Calculated properties

With DFT-HSE06, we obtain for a single N-for-O substitution in an amorphous oxide with cation composition In:Ga:Zn = 4:2:3 (original O-site coordination: 1 Zn + 3 In at 2.08, 2.11, 2.18 and 2.21 Å, respectively) (remark: a learned potential made the glass; not checked against measurements, and a related check on crystals missed; one site in one model) a transition level above valence band (+1/-1) of 1.34 eV.
With DFT-r2SCAN, we obtain for F at the O position in alpha-quartz GeO2 in P3_121 (minimum-energy configuration at every charge state) (remark: not checked against measurements) a transition level above valence band (+1/-1) of 3.30 eV, a pressure coefficient of the transition level's height above the valence band (+1/-1) of 10 meV/GPa and a pressure coefficient of the transition level's depth below the conduction band (+1/-1) of 31 meV/GPa.
Calculations on Sr at the Si position in β-Si3N4 in P6_3/m with DFT-HSE06 (remark: a charge may not be stable; the host's gap may be too narrow) yield a transition level above valence band (-1/-2) of 2.24 eV and a transition level below conduction band (-1/-2) of 3.53 eV.
Calculations on interstitial Ir in monoclinic HfO2 in P21/c (net spin 0 μB at charge +1 and 1 μB at charge 0) with HISS (remark: one charge is never the lowest (negative U); this method missed its lab check) yield a transition level above valence band (+1/0) of 5.87 eV and a transition level below conduction band (+1/0) of 0.71 eV.
Calculations on a Co interstitial in tetragonal ZrO2 with r²SCAN with HSE06 band edges (remark: a lower state may be missing; less sure for a partly filled d or f shell; the host's gap may be too narrow) yield a transition level above valence band (+5/+3) of 1.57 eV, a transition level below conduction band (+5/+3) of 4.14 eV, a transition level above valence band (+3/+2) of 2.58 eV, a transition level below conduction band (+3/+2) of 3.13 eV, a transition level above valence band (+2/+1) of 3.08 eV and a transition level below conduction band (+2/+1) of 2.63 eV.
With DD-RSH-CAM, we obtain for interstitial P in zinc-blende GaAs in F-43m (remark: a lower state may be missing; spin-orbit coupling matters here, and is left out; a charge may not be stable; this method missed its lab check) a transition level above valence band (+1/0) of 0.94 eV, a transition level below conduction band (+1/0) of 0.63 eV, a transition level above valence band (0/-1) of 0.98 eV and a transition level below conduction band (0/-1) of 0.59 eV.
Calculations on the H-vacancy pair (H_i–V_Sc) in bixbyite Sc2O3 (minimum-energy configuration at every charge state) with DD-r²SCAN (remark: not checked against measurements) yield a transition level above valence band (0/-2) of 1.92 eV, a pressure coefficient of the transition level's height above the valence band (0/-2) of 2 meV/GPa and a pressure coefficient of the transition level's depth below the conduction band (0/-2) of 6 meV/GPa.
Calculations on a Mo interstitial in ordered In0.75Al0.25As in P-43m (ordered phase of the alloy) with DFT-HSE06 (remark: a lower state may be missing; spin-orbit coupling matters here, and is left out; less sure for a partly filled d or f shell; a charge may not be stable; this method missed its lab check) yield a transition level above valence band (+3/+2) of 0.14 eV and a transition level below conduction band (+3/+2) of 0.90 eV.
Calculations on one extra Ru atom in a BPSG network with three B and two P to every 14 Si (lowest-energy site per supercell, averaged over supercells) with DD-PBE0 on r²SCAN geometries (remark: not checked against measurements; the glass is a bond-switching model) yield a transition level above valence band (+3/+2) of 1.02 eV, a transition level above valence band (+2/+1) of 4.22 eV, a transition level above valence band (+1/0) of 6.58 eV and a transition level above valence band (0/-1) of 7.02 eV.
With DFT-HSE06, we obtain for 1T-PtS2 (monolayer, free-standing), defect: Ti adatom (remark: one charge is never the lowest in HSE06 (negative U); such values missed their lab check) a transition level above valence band (+2/+1) of 0.51 eV, a transition level below conduction band (+2/+1) of 2.18 eV and a transition level relative to the vacuum level (+2/+1) of -6.50 eV.
With dielectric-dependent range-separated hybrid r²SCAN, we obtain for Cr substituting for Hf in free-standing monolayer 1T-HfS2 (remark: such values missed their lab check) a transition level above valence band (+1/-1) of 0.62 eV, a transition level below conduction band (+1/-1) of 2.44 eV and a transition level relative to the vacuum level (+1/-1) of -6.88 eV.
Calculations on vanadium at the Si position in sinoite (Si2ON2) with DFT-HSE06 (remark: less sure for a partly filled d or f shell; the carriers may be the host's own; a charge may not be stable; the host's gap may be too narrow; this method missed its lab check) yield a transition level above valence band (-1/-2) of 6.28 eV and a transition level below conduction band (-1/-2) of 0.31 eV.
With r²SCAN with HSE06 band edges, we obtain for a Pd interstitial in C-type Y2O3 (remark: a lower state may be missing; less sure for a partly filled d or f shell; the host's gap may be too narrow) a transition level above valence band (+2/+1) of 2.15 eV, a transition level below conduction band (+2/+1) of 3.51 eV, a transition level above valence band (+1/0) of 2.87 eV, a transition level below conduction band (+1/0) of 2.78 eV, a transition level above valence band (0/-2) of 4.77 eV and a transition level below conduction band (0/-2) of 0.88 eV.
With DD-r²SCAN, we obtain for Co at the B position in c-BN (minimum-energy configuration at every charge state) (remark: the spin is unsure; not checked against measurements) a transition level above valence band (0/-1) of 2.36 eV, a pressure coefficient of the transition level's height above the valence band (0/-1) of 9 meV/GPa and a pressure coefficient of the transition level's depth below the conduction band (0/-1) of -5 meV/GPa.
With r²SCAN with HSE06 band edges + a hydrogenic model with r²SCAN's band mass, we obtain for an Al interstitial in diamond-cubic Ge in Fd-3m (remark: an unsure finite-size correction; a lower state may be missing; spin-orbit coupling matters here, and is left out; too shallow, from the light mass at Γ; this method missed its lab check) a transition level above valence band (+1/0) of 0.76 eV and a transition level below conduction band (+1/0) of 0.00 eV.
With r²SCAN+rVV10 + SOC, we obtain for substitutional Mg on the Ga site in freestanding GaSe monolayer (remark: such values missed their lab check) a transition level above valence band (+1/0) of 0.08 eV, a transition level below conduction band (+1/0) of 2.49 eV, a transition level relative to the vacuum level (+1/0) of -5.98 eV, a transition level above valence band (0/-1) of 0.90 eV, a transition level below conduction band (0/-1) of 1.67 eV and a transition level relative to the vacuum level (0/-1) of -5.16 eV.
With rev-vdW-DF2, we obtain for substrate-free 1L 1T-PtSe2 containing an intralayer H interstitial (remark: such values missed their lab check) a transition level above valence band (0/-1) of 0.99 eV, a transition level below conduction band (0/-1) of 0.31 eV and a transition level relative to the vacuum level (0/-1) of -4.87 eV.
With r²SCAN with HSE06 band edges + a polaron self-interaction correction, we obtain for a H interstitial in B-Ta2O5 in C2/c (remark: a lower state may be missing; a charge may not be stable; the host's gap is unsure; not checked against measurements) a transition level above valence band (+1/0) of 4.20 eV and a transition level below conduction band (+1/0) of 0.54 eV.
Calculations on a Ni interstitial in rutile (TiO2) with G₀W₀@r²SCAN + r²SCAN relaxation energies (remark: a lower state may be missing; less sure for a partly filled d or f shell; the host's gap is unsure; not converged with the cell's size; not checked against measurements) yield a transition level above valence band (+4/+3) of 0.87 eV.
With r²SCAN+rVV10 + SOC, we obtain for the O adatom defect in free-standing monolayer WTe2 (2H phase) (remark: the same atoms are lower as another defect; such values missed their lab check) a transition level above valence band (0/-1) of 1.07 eV, a transition level below conduction band (0/-1) of -0.21 eV and a transition level relative to the vacuum level (0/-1) of -3.52 eV.
With DD-RSH-CAM, we obtain for a Li interstitial in ordered Hf0.5Zr0.5O2 in P-1 (ordered phase of the alloy) (remark: a lower state may be missing; the carriers may be the host's own; this method missed its lab check) a transition level above valence band (+1/0) of 5.89 eV and a transition level below conduction band (+1/0) of 0.63 eV.
Calculations on (P_S–V_S) pair, both in one S plane, in free-standing trigonal-prismatic (2H) monolayer MoS2 with r²SCAN+rVV10 (remark: such values missed their lab check) yield a transition level above valence band (+1/0) of -0.24 eV, a transition level below conduction band (+1/0) of 2.01 eV, a transition level relative to the vacuum level (+1/0) of -6.40 eV, a transition level above valence band (0/-1) of 0.66 eV, a transition level below conduction band (0/-1) of 1.10 eV and a transition level relative to the vacuum level (0/-1) of -5.50 eV.
With DFT-HSE06, we obtain for an As interstitial in ferroelectric LiNbO3 in R3c (remark: a lower state may be missing; the host's gap is unsure; the guest may have taken a host atom's site; this method missed its lab check) a transition level above valence band (+3/-1) of 4.29 eV and a transition level below conduction band (+3/-1) of 0.94 eV.
With DFT-r2SCAN, we obtain for Cr at the Ga position in wurtzite GaN (μ_tot(q = +1) = 2 μB, μ_tot(q = 0) = 3 μB) (remark: this method missed its lab check) a transition level above valence band (+1/0) of 1.81 eV and a transition level below conduction band (+1/0) of 0.55 eV.